DFT results

With DFT-r2SCAN, we obtain for tetragonal Ba2WMoO8 (space group I-4) a strongest infrared line of 813 cm-1, a strongest infrared line's intensity of 4043 km/mol, a total infrared intensity of 7388 km/mol and a highest polar longitudinal frequency of 907 cm-1.